When Rh3Y2Si [R-3m] is calculated with DFT (r2SCAN), the E_f is -1.00 eV/atom.

When EuCa2NaF8 [I4/mmm] is calculated with DFT (r2SCAN), the sodium electric field gradient (Vzz) is 0.029 ×10²¹ V/m², the EFG asymmetry (Na) is 0.00, the magnitude of the Na quadrupole coupling constant is 0.073 MHz, the max. NQR freq. (Na) is 0.037 MHz, the calcium electric field gradient (Vzz) is 0.118 ×10²¹ V/m² and the EFG asymmetry (Ca) is 0.00.

We ran r2SCAN+rVV10 on OsCsHBr6 [P-1] and found that its me* at 4° from [10−1] is 3.6 m_e, its effective electron mass at 5° to the b* axis is 10 m_e and its me* at 5° from [101] is 18 m_e.

When Y2LaGe4 [Immm] is calculated with DFT (r2SCAN), the plasma frequency ωp is 2.99 eV, the r.m.s. Fermi speed is 4.56 ×10⁵ m/s, the resistivity–mean free path product (ρλ) is 28.8 ×10⁻¹⁶ Ω m², the minimum unscreened plasma frequency is 2.01 eV, the maximum plasma frequency is 3.85 eV and the product of resistivity and electron mean free path along the most favourable axis is 17.7 ×10⁻¹⁶ Ω m².

We ran DFT (r2SCAN) on In3Bi2O8 [C2/m] and found that its maximum ρλ over the transport axes is 60.2 ×10⁻¹⁶ Ω m² and its transport spin polarisation is -43 %.

We ran DFT (r2SCAN) on Bi4Pd15Ca [P4/mmm] and found that its Bader partial charge averaged over Ca sites is 1.33 e, its Bader partial charge averaged over Pd sites is -0.27 e and its Bader partial charge averaged over Bi sites is 0.68 e.

When HfY3K3Se8 [R-3m] is calculated with r2SCAN+rVV10 shifted to the HSE06 gap, the no(589 nm) is 2.60 and the refractive index nc at 589 nm is 2.33.

When MgPTe3 [C2/m] is calculated with r2SCAN+rVV10, the E_f is -0.38 eV/atom.

We ran DFT (r2SCAN) on NaCuI3O9 [P-1] and found that its minimum I–O interatomic distance is 1.78 Å, its minimum Cu–O interatomic distance is 1.91 Å and its minimum Na–O interatomic distance is 2.43 Å.

When Tl2AgNpBr8 [P2/m] is calculated with r2SCAN+U, the magnetic moment per atom is 0.26 μ_B/atom.

When Ni15Mg2Y2 [R-3m] is calculated with DFT (r2SCAN), the D(EF) is 0.83 per eV per atom.

We ran DFT (r2SCAN) on CaY2Rh2 [P4/mbm] and found that its wavelength of the reflectance dip is 500 nm and its dip reflectivity R_dip is 47 %.

We ran DFT (r2SCAN) on ZnMg14Sb [Amm2] and found that its Zn 3d orbital occupancy per atom is 10, its Zn 3d-band center vs. EF (occupied states) is -7.41 eV, its Sb 5s orbital occupancy per atom is 1.9, its Sb 5s-band center vs. EF (occupied states) is -9.77 eV, its Sb 5p orbital occupancy per atom is 4.7 and its Sb 5p-band center vs. EF (occupied states) is -3.44 eV.

We ran r2SCAN+U+rVV10 on VTlI4 [P-1] and found that its hole eff. mass (in-plane) is 0.59 m_e, its hole DOS mass mdh is 1.0 m_e, its NV (300 K) is 2.6e+19 cm⁻³, its ΔE to next VB (same spin) is 0.28 eV and its energy offset to the valence-band maximum of the other spin channel is 0.06 eV.

When AuVTi2C [P4/mmm] is calculated with DFT (r2SCAN), the N(EF) with SOC is 0.47 per eV per atom.

We ran DFT (r2SCAN) on YFeCoB2 [I-4m2] and found that its average interband contribution to Im(ε) in the 800–2500 nm range is 29.